First-principles data

We ran PET-OMAD-S+D3(BJ) (machine-learned potential) on Cd3ZnTe4 (Pm) and found that its isotropic shear modulus μ (Hill approximation) is 14.57 GPa, its polycrystalline Young's modulus (Hill) is 39.60 GPa, its ν (Hill average) is 0.359, its aggregate compressional wave velocity VP is 3.311 km/s, its transverse sound velocity vt of the polycrystalline aggregate is 1.553 km/s and its elastic Debye temperature θD is 165.0 K. When monoclinic InAlSi2O7 (C2) is calculated with LDA, the isotropic shear modulus μ (Hill approximation) is 72.93 GPa, the polycrystalline Young's modulus (Hill) is 193.5 GPa, the frequency of the highest optical mode at Γ in the computed cell is 1098 cm-1, the ν (Hill average) is 0.327, the aggregate compressional wave velocity VP is 7.974 km/s and the transverse sound velocity vt of the polycrystalline aggregate is 4.047 km/s. When tetragonal Mg2BaAs2 (I4/mmm) is calculated with PET-OMAD-S (machine-learned potential), the isotropic shear modulus μ (Hill approximation) is 26.09 GPa, the polycrystalline Young's modulus (Hill) is 64.65 GPa, the c11 is 112.5 GPa, the c12 is 7.02 GPa, the c13 is 13.45 GPa and the c33 is 81.63 GPa. We ran MACE-MPA-0 (machine-learned potential) on cubic InAgLaSr (F-43m) and found that its isotropic shear modulus μ (Hill approximation) is 19.19 GPa, its polycrystalline Young's modulus (Hill) is 49.30 GPa, its c11 is 54.49 GPa, its c12 is 29.97 GPa, its c44 is 25.91 GPa and its ν (Hill average) is 0.285. When tetragonal Mg2SeTe (P4/mmm) is calculated with LDA, the isotropic shear modulus μ (Hill approximation) is 41.69 GPa, the polycrystalline Young's modulus (Hill) is 101.8 GPa, the c11 is 115.5 GPa, the c12 is 38.55 GPa and the c13 is 27.98 GPa. When SrPdZn3 (I4mm) is calculated with PET-OMat-S (machine-learned potential), the isotropic shear modulus μ (Hill approximation) is 15.34 GPa, the polycrystalline Young's modulus (Hill) is 42.03 GPa, the c11 is 71.98 GPa, the c12 is 34.89 GPa, the c13 is 50.70 GPa and the c33 is 73.17 GPa. When tetragonal Sn2YAl (I4/mmm) is calculated with PET-OMat-S (machine-learned potential), the isotropic shear modulus μ (Hill approximation) is 28.52 GPa, the polycrystalline Young's modulus (Hill) is 73.29 GPa, the c11 is 96.22 GPa, the c12 is 46.91 GPa, the c13 is 27.30 GPa and the c33 is 115.3 GPa. When cubic Ca3GeO5 (P-43m) is calculated with SevenNet-l3i5 (machine-learned potential), the isotropic shear modulus μ (Hill approximation) is 24.71 GPa, the polycrystalline Young's modulus (Hill) is 68.03 GPa, the c11 is 116.0 GPa, the c12 is 79.69 GPa, the c44 is 30.36 GPa and the ν (Hill average) is 0.377. We ran GGA-PBEsol on orthorhombic KCs3H4 (Cmmm) and found that its isotropic shear modulus μ (Hill approximation) is 7.91 GPa, its polycrystalline Young's modulus (Hill) is 19.10 GPa, its frequency of the highest optical mode at Γ in the computed cell is 752.5 cm-1, its ν (Hill average) is 0.207, its aggregate compressional wave velocity VP is 2.581 km/s and its transverse sound velocity vt of the polycrystalline aggregate is 1.569 km/s. When MgCu2GeTe3Se (Cm) is calculated with PET-OMat-S (machine-learned potential), the isotropic shear modulus μ (Hill approximation) is 19.25 GPa, the polycrystalline Young's modulus (Hill) is 50.87 GPa, the ν (Hill average) is 0.321, the aggregate compressional wave velocity VP is 3.763 km/s, the transverse sound velocity vt of the polycrystalline aggregate is 1.931 km/s and the elastic Debye temperature θD is 213.1 K. When tetragonal LiNaCs2Se2 (P-4m2) is calculated with PET-MAD-S 1.6 (machine-learned potential), the isotropic shear modulus μ (Hill approximation) is 10.77 GPa, the polycrystalline Young's modulus (Hill) is 27.47 GPa, the c11 is 36.14 GPa, the c12 is 10.41 GPa, the c13 is 15.23 GPa and the c33 is 29.87 GPa. We ran GGA-PBEsol on monoclinic Ga2InCd3Sb3S3 (Cm) and found that its isotropic shear modulus μ (Hill approximation) is 22.38 GPa, its polycrystalline Young's modulus (Hill) is 58.74 GPa, its frequency of the highest optical mode at Γ in the computed cell is 300.7 cm-1, its CdGaSbS–CdInSbS mixing energy (R3m endmembers as reference) is -1.014 meV atom⁻¹, its ν (Hill average) is 0.312 and its aggregate compressional wave velocity VP is 3.943 km/s. We ran GGA-PBEsol on K2InGaH4 (Amm2) and found that its isotropic shear modulus μ (Hill approximation) is 10.93 GPa, its polycrystalline Young's modulus (Hill) is 27.36 GPa, its frequency of the highest optical mode at Γ in the computed cell is 1580 cm-1, its KGaH2–KInH2 mixing energy (Cmcm endmembers as reference) is 4.388 meV atom⁻¹, its ν (Hill average) is 0.251 and its aggregate compressional wave velocity VP is 3.386 km/s. When Nb2WMo (Cmm2) is calculated with MACE-MPA-0 (machine-learned potential), the isotropic shear modulus μ (Hill approximation) is 75.42 GPa, the polycrystalline Young's modulus (Hill) is 206.6 GPa, the ν (Hill average) is 0.369, the aggregate compressional wave velocity VP is 5.655 km/s, the transverse sound velocity vt of the polycrystalline aggregate is 2.573 km/s and the elastic Debye temperature θD is 336.1 K. When tetragonal NiScSrAs2 (I-4m2) is calculated with PET-OMat-S (machine-learned potential), the isotropic shear modulus μ (Hill approximation) is 21.99 GPa, the polycrystalline Young's modulus (Hill) is 58.04 GPa, the c11 is 94.40 GPa, the c12 is 44.00 GPa, the c13 is 41.69 GPa and the c33 is 57.22 GPa. We ran PET-OMat-S (machine-learned potential) on YIn3GaN5 (R3m) and found that its isotropic shear modulus μ (Hill approximation) is 45.56 GPa, its polycrystalline Young's modulus (Hill) is 121.3 GPa, its c11 is 199.0 GPa, its c12 is 83.83 GPa, its c13 is 68.58 GPa and its c33 is 237.5 GPa.